Calculated properties

reaction Si2H6* → SiH3SiH2* + H* on Si-terminated IrSi(011) (axes b < a < c) precovered with 4.4 PF3 per nm², supercell area of 1.57 nm² by RPBE//rev-vdW-DF2 (remark: the saddle has no imaginary mode on a rigid slab; the reactant is unbound in this method, so this means little; the top lies below the separated reactants or products) -> E_TS − E_IS, with the adsorbed reactant as initial state 0.76 eV
the aqueous cleavage of the Ge-Ge bond of GeH2(GeH3)-GeH3 (a cluster model of germanium) by F⁻, 2 further explicit waters, etchant at 1 mol/L, an alternative to the lowest path found, direct path with no adduct by r²SCAN-D4/SMD//B3LYP-D4 (remark: this method missed its lab check; rough, as a constrained structure stands in for a saddle; ωB97M-V's barriers for Ge and SiGe are far above those from measured etch rates) -> activation free energy at 25 °C (largest rise from the reactants or any earlier minimum) 132.6 kJ mol⁻¹
α-cristobalite SiO2(101) with 4.9 single silanols per nm², N atom (in CH5InN; bonded to 2 H and In; accepting an H bond from O) of the adsorbed product of the step O-InMe2* + NH3 → O-InMe(NH2)* + CH4 (earlier: InMe3 binds at O-H and loses Me as CH4), coverage 0.61 per nm² by PBEsol ΔSCF on r²SCAN+rVV10 geometries (remark: not checked against measurements; the product may have lower forms) -> N 1s BE shift from N with 3 bonded H neighbors in NH3 vapor -1.12 eV
gas-phase dissociative ionization e⁻ + S(OH)(OtBu) → S(OH) + OtBu⁺ (rearranged) + 2 e⁻ by CCSD(T)//ωB97X-D3(BJ) (remark: not checked against measurements) -> thermochemical threshold at 0 K 8.79 eV
wurtzite-structure CdS (P6₃mc) with an Br concentration of 1.2×10²¹ cm⁻³, i.e. 6.25% of the S replaced, neutral dopants in a periodic supercell, lattice constants fixed at the undoped r2SCAN+rVV10 values, without SOC by LAK on r²SCAN geometries (remark: not checked against measurements) -> E_F relative to the CB edge (undoped host, rigid bands, equal number of added electrons) 1.285 eV, electronic density of states at E_F from the undoped band structure, rigidly filled with the same number of conduction electrons 2.3e+21 per eV per cm³
zinc-blende GaAs [F-43m], As on Ga's site next to Mg on Ga's site, in its lowest form at each charge by r²SCAN -> (+/0) thermodynamic transition level above the valence band edge 0.42 eV, pressure coefficient of ε(+1/0) − E_V 15 meV/GPa, d(E_C − E_T)/dp, +1/0 level 96 meV/GPa
Si0.5Ge0.5(100)-(2×1), with one Cl on each dimer atom, C atom (in C2H6, which has no bond to the surface; bonded to 3 H and C; one of 2 alike) of reacted InMe3 (split into CH3ClIn (with Cl from the slab, on Si) and C2H6 (with no bond to the surface)), coverage 0.82 per nm² by HSE06 ΔSCF on r²SCAN+rVV10 geometries (remark: not checked against measurements; one random arrangement of the alloy; other products may be lower) -> C 1s binding energy shift with respect to C bound to 3 H and one In in gaseous trimethylindium 0.32 eV
hexagonal wurtzite Al0.67Sc0.33N(0001) slab between the Ti-terminated (111) surfaces of two TiN electrodes shorted together, 8 ML (cation planes), minority cation in zigzag chains, rocksalt TiN strained in-plane to the film, sharp interfaces, single domain, interfacial metal layer of the top electrode replaced by Nb, P pointing toward the top interface by r²SCAN+rVV10 (remark: not checked against measurements) -> average out-of-plane polar cation–anion displacement in the bulk 0.50 Å
Ga2O3 in the amorphous state, O atom (bonded to 3 Ga; 2.91 Å from the defect) at an O vacancy (charge 0; the missing O was bonded to 3 Ga; nearest metals Ga at 1.6 Å, Ga at 1.7 Å, Ga at 1.8 Å, Ga at 3.2 Å and Ga at 3.4 Å) by LAK on r²SCAN geometries (remark: such values missed their lab check; a learned potential made the glass) -> C_Q(¹⁷O) 5.29 MHz
bare W(110), Zn atom (bonded to 4 W of the surface) of the adsorbed product of the step ZnEt* → Zn* + Et* (earlier: ZnEt2 dissociates at its bond to Et), coverage 0.88 per nm² by PBEsol ΔSCF on r²SCAN+rVV10 geometries (remark: its lab check passed, but had no case like this; its calibration, in a metal, may not carry over; the product may have lower forms) -> BE(Zn 2p3/2) relative to the Fermi edge with single-line experimental calibration 1021.12 eV
two-layer heterojunction with InSe above and polar α-In2Se3 below, 1×1 on 1×1 supercell, polar layer strained to match, on reversing its polarization from pointing away from InSe to pointing toward it by rev-vdW-DF2 (remark: not checked against measurements; sensitive to the choice of valence shells) -> (E_final − E_initial)/A 1.08 meV/Å²
Ge(111), with one H on each top Ge atom, after replacing 2.4 H per nm² by F, reaction H(surface) + HF(g) → F(surface) + H2(g), 1.25 nm² cell by HSE06//r²SCAN+rVV10 (remark: r2SCAN+rVV10 missed its lab check on metals) -> average ΔE of reaction over the coverage range from zero to the present coverage -0.20 eV, mean ΔE_rxn from 0.8 nm⁻² up to this coverage -0.19 eV
amorphous In-Ga-O with In:Ga = 1:5, Ga atom (bonded to 6 O; 3.51 Å from the defect) at interstitial H (charge -1; as a hydroxyl; nearest metals Ga at 2.5 Å, Ga at 2.5 Å, Ga at 2.6 Å, Ga at 2.6 Å and Ga at 3.0 Å) by r²SCAN (remark: not checked against measurements; a learned potential made the glass; metals trap two of the electrons, and in HSE06 such forms are almost never as stable as charge +1; without the cell's charged background, about 0.2 eV higher per unit of positive charge; with the core hole its sign may differ) -> initial-state ΔBE(Ga 1s) vs. the Ga mean in the defect-free film 0.03 eV, Ga 1s BE shift (initial state only, same atom, defective minus pristine) 0.15 eV
amorphous Ga-Zn-O with Ga:Zn = 5:1, O atom (bonded to 3 Ga; 3.41 Å from the defect) at interstitial H (charge -1; as a hydroxyl; nearest metals Ga at 2.5 Å, Ga at 2.5 Å, Ga at 2.5 Å, Zn at 2.6 Å and Ga at 3.2 Å) by LAK on r²SCAN geometries (remark: such values missed their lab check; a learned potential made the glass; metals trap two of the electrons) -> C_Q(¹⁷O) 4.32 MHz
gas-phase reaction Hf(CH3O)(MeCp)2(CH3) + SiH3OSiOSiH3 → Hf(Si(CH3)(OSiH3)2)(CH3O)(MeCp)2, second reactant: a molecular model of a twofold Si, which is a silylene; surface modeled: silica by ωB97X-D3(BJ) -> q_Hirshfeld(Hf) in the product 0.46 e, product Hirshfeld net charge on the reaction-site Si 0.30 e
the gas-phase oxidative addition NiCl2 + H2S → NiH(SH)Cl2 by ωB97X-D3(BJ) (remark: spin-contaminated; a species has a lower, rearranged form) -> S···H distance for the cleaved bond in the product 3.77 Å, MBO(S···H) for the cleaved bond in the product 0.05, r(Ni–S) for the bond formed in the product 2.36 Å, MBO of the newly formed Ni–S bond in the product 0.50, r(Ni–H) for the bond formed in the product 1.42 Å, MBO of the newly formed Ni–H bond in the product 0.78
amorphous Ga-Zn oxide (Ga:Zn = 1:1), H atom (neighbours Ga at 1.60 Å (which has 4 O), Zn at 1.84 Å (3 O); nearest O at 2.80 and 2.81 Å) at an O vacancy holding one H (charge +1; as H on metal; the missing O was bonded to 2 Ga and 1 Zn; nearest metals Ga at 1.8 Å, Zn at 2.0 Å, Ga at 3.1 Å, Ga at 3.5 Å and Zn at 3.6 Å) by HSE06 on r²SCAN geometries (remark: such values missed their lab check, which had only other elements; a learned potential made the glass) -> electric quadrupole coupling constant C_Q of the ²H nucleus 0.089 MHz, η (EFG) 0.10
zirconium disilicide (ZrSi2) [Cmcm], Hf diffusing by the vacancy mechanism, replacing Zr, paired with a vacancy on the Zr sublattice, axis lengths c < a < b by r²SCAN (remark: not checked against measurements) -> impurity–vacancy binding energy (positive if attractive) 0.05 eV
a-In–Ga–Zn–O with cation ratio In:Ga:Zn = 3:2:1, O atom (bonded to 1 In, 1 Ga and 1 Zn; 3.38 Å from the defect) at an O vacancy (charge +2; the missing O was bonded to 1 In, 1 Ga and 1 Zn; nearest metals Ga at 2.1 Å, Zn at 2.1 Å, In at 2.2 Å, Ga at 3.1 Å and Ga at 3.3 Å) by r²SCAN (remark: such values missed their lab check; a learned potential made the glass) -> C_Q(¹⁷O) 4.92 MHz, η (EFG) 0.63
bare ZrN(100), ordered monolayer of the phosphonic acid C8H19O3P (R-PO(OH)2 → RPO3H* + ½ H2, R = octyl), 4.77 molecules per nm², 1 per cell by optB88-vdW on rev-vdW-DF2 geometries (remark: not checked against measurements; noisy by about 0.05 eV) -> surface work function prior to functionalisation 2.71 eV
amorphous In-Ga-O with In:Ga = 1:2, H atom (neighbours Ga at 1.63 Å (which has 3 O), In at 2.22 Å (4 O), In at 2.31 Å (5 O); nearest O at 2.68 and 2.71 Å) at an O vacancy holding one H (charge +1; as H on metal; the missing O was bonded to 2 In and 2 Ga; nearest metals Ga at 1.9 Å, In at 2.1 Å, In at 2.3 Å, Ga at 2.5 Å and Ga at 3.7 Å) by HSE06 on r²SCAN geometries (remark: such values missed their lab check, which had only other elements; a learned potential made the glass; the structure isn't a minimum in HSE06) -> electric quadrupole coupling constant C_Q of the ²H nucleus 0.064 MHz, η (EFG) 0.34
Ga dangling bond (backed by three As) with added OH near the interface of Al2O3 on In0.5Ga0.5As(110), 1.1 Å beneath interface 1 in In0.5Ga0.5As, upper (110) In0.5Ga0.5As–Al2O3 interface by HSE (remark: one site in one model; the site was built around H, so may be tight; a lower structure may be missing; the passivant also bonds to other atoms; not checked against measurements) -> OH-radical binding energy (bound if >0), q = 0 before and after binding 4.57 eV, E_b(OH) relative to the isolated OH radical, E_b > 0 if bound, E_F = E_V of In0.5Ga0.5As 3.55 eV, energy to remove the bound OH as a free radical, with E_F at mid-gap of In0.5Ga0.5As 3.81 eV, binding energy relative to the gas-phase OH radical (positive when bound), Fermi energy at the CBM of In0.5Ga0.5As 4.07 eV
gallium phosphide (GaP), Mg–vacancy defect pair (Mg_Ga–V_P), charge -1, spin 1/2, about Cs symmetry, nucleus: Mg with 3 P at 2.52 to 2.55 Å, part of the defect, 3.28 Å from the atom with the most spin by r²SCAN on HSE06 geometries -> ²⁵Mg nuclear quadrupole coupling constant 5.27 MHz, Voronoi atomic spin population ρ 0.039 electrons
the reaction SiH3N(CH3)2* → N(CH3)2* + SiH3* on Si-terminated PtSi(011) (axes b < a < c) precovered with 5.1 F per nm², 1.58 nm² cell by optB88-vdW//rev-vdW-DF2 (remark: the same calculation in rev-vdW-DF2 missed its lab check on clean surfaces' barriers; the surface itself rearranges; the layer rearranges into a higher form than its reference, and a lower one may exist; it binds differently on the clean surface) -> change in transition-state energy from the clean surface, with both energies relative to the gas 0.97 eV
amorphous In-Ga oxide (In:Ga = 2:1), O atom (bonded to 2 In and 2 Ga; 2.40 Å from the defect) at an O vacancy holding one H (charge -1; as H on metal; the missing O was bonded to 1 In and 2 Ga; nearest metals Ga at 1.8 Å, Ga at 2.0 Å, In at 2.4 Å, Ga at 2.8 Å and In at 3.1 Å) by LAK on r²SCAN geometries (remark: such values missed their lab check; a learned potential made the glass; it may ionize in a larger cell; metals trap two of the electrons, and in HSE06 such forms are almost never as stable as charge +1) -> C_Q(¹⁷O) 1.56 MHz
fluorinated (001)-oriented m-HfO2 slab with 7.6 bridge-bonded F atoms per nm², intact adsorbed TiCl4, adsorbate coverage of 0.95 per nm² by r²SCAN on r²SCAN+rVV10 geometries (remark: one of several forms of this termination; the surface is metastable, as it has a lower form) -> vacuum-level shift upon adsorption (vs. the adsorbate-free surface) 0.34 eV
β-silicon nitride, C–Ti defect pair (C_Si–Ti_Si), charge -3, spin 1/2, about C1 symmetry, nucleus: N with 2 Si at 1.67 Å and 1 Ti at 2.04 Å, 2.04 Å from the atom with the most spin by PBEsol on HSE06 geometries -> isotropic part of the nitrogen-14 hyperfine tensor -3.68 MHz, dipolar hyperfine coupling T of ¹⁴N (A∥ = A_iso + 2T) -0.52 MHz, C_Q(¹⁴N) 1.04 MHz, Voronoi atomic spin population ρ 0.017 electrons
shorted FeCAP made of (001)-oriented Pca21 ZrO2 and (111)-oriented, carbon-terminated TaC electrodes, 8 cation monolayers, rocksalt TaC epitaxially strained to the ferroelectric, atomically sharp interfaces, monodomain, P referenced to the Fm-3m fluorite phase by PBEsol on r²SCAN+rVV10 geometries (remark: the same calculation in HSE06 missed its lab check; an electrode reconstructed) -> Φ_n (P pointing toward the interface) 2.00 eV, Schottky barrier for holes Φ_Bp (P toward the contact) 1.89 eV
V_O + S near the interface of a-SiO2 on a-InGaZnO4, d_int = 5.6 Å (in a-SiO2, from interface #1) by TASK (remark: one site in one model; the same calculation in HSE06 missed its lab check) -> (+1/0) charge transition level above the VBM of amorphous InGaZnO4 1.42 eV
V_Ga near the interface of SiO2 on polar Al0.25Ga0.75N surfaces, 3.9 Å into the Al0.25Ga0.75N from interface 2 (N-face (000-1) Al0.25Ga0.75N against SiO2), site bonded to 4 N by HISS (remark: one site in one model; the same calculation in HSE06 missed its lab check) -> 0/-1 CTL relative to the Al0.25Ga0.75N VBM 1.82 eV
interstitial Mg in amorphous MoN, starting positions at the largest voids, after relaxation, mean over sites by RPBE on r²SCAN geometries (remark: not checked against measurements; a learned potential made the glass; the glass settled further at some sites) -> dissolution energy relative to bulk Mg -0.55 eV
the gas-phase oxidative addition Rh(Me-amd)(CO)2 + H2S → RhH(Me-amd)(SH)(CO)2, Me-amd: N,N'-dimethylacetamidinate by ωB97X-D3(BJ) -> net charge on the Rh atom in reactant 1 by Hirshfeld partitioning 0.22 e, length of the reacting S–H bond in the second reactant 1.34 Å, Mayer bond order in reactant 2 of the S–H bond involved in the reaction 0.99, Hirshfeld (stockholder) charge of sulfur in the second reactant -0.13 e